Computed values

Calculations on a (111) slab of Rh₂FeGa (Fm3̄m) with DFT (r2SCAN) yield a surface energy σ of 2.2 J/m^2.
With DFT (r2SCAN), we obtain for a (101̄2) slab of hexagonal InGaO₃ (P6₃/mmc) a surface energy σ of 1.4 J/m^2.
With r2SCAN+U, we obtain for Nb₇V₈SiO₃₂ (P1) a modulus of elasticity in shear of 105 GPa and an E of 273 GPa.
With DFT (r2SCAN), we obtain for Ti₃In₂Sn (P4/mmm) a maximum on-site magnetic moment of 0.88 μ_B, a saturation magnetisation μ_0M_s of 0.00 T, a Fermi-level spin polarization magnitude of 0.00 % and a magnetic energy difference ΔE = E_other − EFM (lowest-energy other order) of -20 meV per magnetic atom.
With DFT (r2SCAN), we obtain for a (100) slab of Zr₂Ru₃OsSi₂ (Pn3̄m) a surface energy σ of 2.6 J/m^2.
With DFT (r2SCAN), we obtain for a (011̄2) slab of corundum-type Ti₂O₃ (R3̄c) (remark: on (01−12), C next to Ti, H to O) an energy barrier for dissociating gaseous CH₄ on the surface (r²SCAN) of 1.28 eV, a ΔE‡_diss(CH₄*, r²SCAN) of 1.49 eV, a r2SCAN transition-state energy for CH₄ dissociation of 1.28 eV and a dissociative chemisorption energy of CH₄ with fragments on neighbouring sites at the r²SCAN level of 1.05 eV.
With DFT (r2SCAN), we obtain for Mo2O3 (Pbcn) a bulk modulus K of 280 GPa.
Calculations on KPt4 (R-3m) with DFT (r2SCAN) yield a ΔEf of -0.1 eV/atom.
With the study of a defect (r2SCAN, against HSE06's band edges), we obtain for interstitial H in CaSnO3 (Pnma) an E_f(defect) at EF = (EV + EC)/2 for the most favorable chemical potentials of 0.14 eV.
With DFT (r2SCAN), we obtain for NaNbN₂ (P2₁/c) a bulk modulus K of 76 GPa.
With DFT (r2SCAN), we obtain for Pd₂Cu₁₂AgAu₉ (P4mm) a volume of 14 Å³/atom.
With DFT (r2SCAN), we obtain for Pt4SnSb3 (P63/mmc) a ρ of 12.65 g/cc, a decomposition energy ΔEd (compound minus competing phases) of 10 meV/atom, an energy of cohesion of 4.65 eV/atom and an electronic density of states at the Fermi level N(EF) of 0.41 per eV per atom.
Calculations on Bi₆RhThO₈(NO₃)₈ (Cm) with hybrid DFT (HSE06) yield a theoretical min. direct gap of 3.38 eV.
Calculations on Tc₃C (P6̄m2) (slab: large) with DFT (r2SCAN) (remark: −1.41 eV on another face) yield a r²SCAN adsorption energy of O of -1.79 eV.
Calculations on CoNi2GeAs (Pnma) with DFT (r2SCAN) yield a total magnetic moment per atom of 0.0 μB per atom.
Calculations on LaCdAsTe (P3̄m1) with r2SCAN+rVV10 yield a ΔEf of -1.1 eV/atom.
With DFT (r2SCAN), we obtain for Cr₂(TeO₃)₃ (P3̄c1) a volume of 16 Å³/atom.
With DD-RSH-CAM with spin-orbit coupling, we obtain for LiSrCaMg2AlN4 (P21/m) a theoretical electronic band gap of 4.1 eV.
Calculations on MgSi₄C₄O (P3m1) with an optimally tuned hybrid yield a theoretical electronic band gap of 3.0 eV.
Calculations on a (112) slab of FeNi₆Al (P4/mmm) with RPBE yield a ΔE_H (RPBE) of -0.64 eV, a ΔE_OH* (RPBE) of -0.25 eV and a RPBE adsorption energy difference ΔE_H − ΔE_OH of -0.38 eV.
Calculations on a (011) slab of Ca₆Au₅ (Immm) with DFT (r2SCAN) yield an electron work function of 2.7 eV.
With DFT (r2SCAN), we obtain for MgBeGa (Pnma) a ρ of 3.83 g/cc, a decomposition energy ΔEd (compound minus competing phases) of 123 meV/atom, an energy of cohesion of 2.78 eV/atom and an electronic density of states at the Fermi level N(EF) of 0.19 per eV per atom.
Calculations on a (111) slab of C15 HfZn₂ (Fd3̄m) (slab: large) with BEEF-vdW, on RPBE's structures yield a ΔE_ads of Cl* (DFT, BEEF-vdW) of -2.32 eV, an OH adsorption energy (BEEF-vdW) of -1.84 eV and a chlorine adsorption energy minus OH adsorption energy calculated with the BEEF-vdW functional of -0.48 eV.
With r2SCAN+rVV10, we obtain for the (01-15) surface of NaLiBi2Te2Se2 (R-3m) a surface energy σ of 0.4 J/m^2.